DFT results

According to r2SCAN, Ba2AuP [Fm-3m, cubic] (temperature: 600, carriers: holes, doping: 19) has an AMSET hole mobility along the second-best axis at 600 K of 33 cm2/V·s, a POP share of the total hole scattering rate at 600 K (pure crystal) of 93 %, a Fröhlich scattering rate for holes in the pristine material at 600 K of 114.5 per ps, a hole mobility at p = 10¹⁹ cm⁻³ and 600 K (AMSET) of 30 cm2/V·s, an AMSET-predicted p-type electrical conductivity at a carrier density of 10¹⁹ cm⁻³ and T = 600 K of 48 S/cm and a p-type PF_max (AMSET, best axis, 600 K) of 71.7 μW/(cm K²).